First-principles data

r²SCAN run on BaPd2In2Ga in P4/mmm, tetragonal finished: ⟨q_Bader⟩(Ba) = 1.24 e, ⟨q_Bader⟩(Pd) = -0.80 e, ⟨q_Bader⟩(In) = 0.03 e, ⟨q_Bader⟩(Ga) = 0.28 e
r²SCAN run on Mn2VGa in Fm-3m, cubic finished: ⟨q_Bader⟩(Mn) = 0.01 e, ⟨q_Bader⟩(V) = 0.57 e, ⟨q_Bader⟩(Ga) = -0.59 e